Simulation summary

At the r2SCAN level, H trapped at a vacancy of N in Ta$_{5}$N$_{6}$ (P6$_{3}$/mcm, hexagonal) (remark: not checked against measurements; the real crystal is probably full of vacancies, unlike this ideal one) shows a log10 of the vacancy-to-host-atom ratio at which half of the hydrogen is trapped at 100 °C of -17.6, a log10 of the vacancy-to-host-atom ratio at which half of the hydrogen is trapped at 400 °C of -10.0 and a log10 of the vacancy-to-host-atom ratio at which half of the hydrogen is trapped at 800 °C of -6.5. According to HISS, an interstitial H atom near the interface of a HfSiO$_{4}$ layer on Si(001) (3.7 Å deep in the Si from interface 1, upper Si(001) surface facing HfSiO$_{4}$, bonds to 2 Si at charge +1 vs. 1 Si at charge -1) (remark: one site in one model; a metastable level in HSE06; its depth differs with its charge; the same calculation in HSE06 missed its lab check) has a (+1/0) charge transition level above the Si VBM of 0.96 eV and a (0/-1) charge transition level above the Si VBM of 0.22 eV. At the PBE0-D3(BJ)//ωB97X-D3(BJ) level, the gas-phase ion-pair formation e⁻ + Ru(NH2)(hfac)(CO)2 → Ru(hfac)(CO)2⁺ + NH2⁻ + e⁻ (hfac: hexafluoroacetylacetonato) (remark: not checked against measurements) shows an E$_{th}$ (thermochemical, 0 K) of 10.03 eV. According to RPBE//r2SCAN+rVV10, the reaction AlCl3 → AlCl2* + Cl* (dissociative adsorption) on adsorbate-free anatase TiO$_{2}$(101) (simulation cell of area 1.16 nm²) (remark: r2SCAN+rVV10 missed its lab check on barriers) has an activation energy from the adsorbed state of 0.89 eV, a saddle-point energy relative to the reactant asymptote of -0.37 eV and a ΔE‡_rev of 0.46 eV. According to r2SCAN+rVV10, the band of the symmetric C-H stretch of CH3 bonded to O (one mode per cell) at the reacting site before the step OMe* + H* → MeOH (earlier: MeOH dissociates at a bond to H) on bare Mo(110) (1.1 nm² cell) (remark: not checked against measurements) has an infrared band strength per cell for out-of-plane polarisation of 18 km/mol. According to rev-vdW-DF2, outward P diffusion at the Si/Ti-terminated (131) facet of C54-TiSi$_{2}$ (axis order a < b < c, 1.4 P·nm⁻², most stable subsurface site within the first 2.15 Å → most stable surface site) (remark: not checked against measurements; a host atom moved far off its site; metastable, as a structure with a displaced host atom lies over 1 eV lower; the saddle leads to a state with a displaced host atom; not the effective barrier, as the route passes a lower minimum that would trap the atom) has an E$_{TS}$ − E$_{IS}$ without zero-point energy of 0.19 eV. According to PBEsol, the band of the Si-O stretch of OH bonded to Si (mixed with the bend of OH bonded to Si; motion of the slab's own bonds; the higher in wavenumber of 2 such; 3 modes per cell) on Si$_{0.5}$Ge$_{0.5}$(100) with OH at each dimer's Si site and H at its Ge site, arranged on alternate sides of the dimer row (simulation cell of 1.2 nm²) (remark: one random arrangement of the alloy) has an intensity-weighted band center in the harmonic approximation of 857 cm-1. According to r2SCAN, an O atom (bonded to 4 Zn; 2.91 Å from the defect) at interstitial H (charge -1; as H on metal; nearest metals In at 1.8 Å, Zn at 2.2 Å, Zn at 2.5 Å, In at 2.7 Å and In at 3.0 Å) in amorphous indium zinc oxide with an atomic In:Zn ratio of 2:1 (remark: not checked against measurements; a learned potential made the glass; usually not the lowest form at this charge; includes a lasting rearrangement of the glass; without the cell's charged background, about 0.2 eV higher per unit of positive charge; with the core hole its sign may differ) has an initial-state O 1s core-level shift (CLS) from the mean O binding energy in the defect-free film of 0.00 eV and an initial-state O 1s core-level binding energy shift relative to the same atom in the defect-free structure of 0.05 eV. At the LAK on r2SCAN geometries level, an O atom (neighbours Ga at 1.84 Å (which has 3 O), In at 2.15 Å (6 O), In at 2.16 Å (5 O); 2.44 Å from the defect) at an O vacancy holding one H (charge -1; as H on metal; the missing O was bonded to 2 In and 1 Ga; nearest metals Ga at 1.5 Å, In at 1.8 Å, In at 2.3 Å, Ga at 3.0 Å and Ga at 3.3 Å) in amorphous indium gallium oxide with an atomic In:Ga ratio of 1:1 (remark: such values missed their lab check; a learned potential made the glass; it may ionize in a larger cell; metals trap two of the electrons, and in HSE06 such forms are almost never as stable as charge +1; the sign means little, as η is near 1) shows an electric quadrupole coupling constant C_Q of the O-17 nucleus of 4.10 MHz and a quadrupolar asymmetry parameter η$_{Q}$ of 0.92. According to ωB97X-D3(BJ), the transition structure for formation of SiHI$_{3}$ and AlHI$_{2}$ via gas-phase ligand exchange of SiH$_{2}$I$_{2}$ with AlI$_{3}$ (singlet PES) has a bond-breaking Si···H distance of 1.86 Å, a Mayer bond order (MBO) of the Si–H bond being broken of 0.30, a bond-breaking Al···I distance of 2.63 Å, a Mayer bond order (MBO) of the Al–I bond being broken of 0.63, a bond-forming Si···I distance of 2.54 Å and a BO_Mayer(Si–I) of the forming bond of 0.89. According to LAK on r2SCAN geometries, a Ga atom (bonded to 4 O; 3.29 Å from the defect) at an O vacancy holding two H (charge 0; as two H on metals; the missing O was bonded to 1 In and 2 Ga; nearest metals Ga at 2.0 Å, Ga at 2.1 Å, In at 2.4 Å, In at 2.9 Å and Ga at 3.6 Å) in amorphous indium gallium oxide with an atomic In:Ga ratio of 2:1 (remark: such values missed their lab check; a learned potential made the glass) has a ⁷¹Ga quadrupole coupling C_Q (eQV_zz/h) of 14.8 MHz. At the r2SCAN ΔSCF on r2SCAN+rVV10 geometries level, an Al atom (in AlCl2; bonded to 2 Cl, and to 2 Al of the surface) of the adsorbed product of the step AlCl3 → AlCl2* + Cl* on bare (111)-oriented aluminum surface (θ = 0.91 nm⁻²) (remark: its lab check passed, but had no case like this; the product may have lower forms) shows an Al 2p3/2 binding energy (referenced to the Fermi level, calibrated to one measured line) of 73.42 eV, a XPS chemical shift of Al 2p3/2 from the substrate component of 0.77 eV, an Al 2p3/2 core-level shift excluding final-state screening, relative to the same line of the substrate of 0.62 eV and a core-hole screening contribution to the Al 2p3/2 BE shift relative to the substrate signal of 0.15 eV.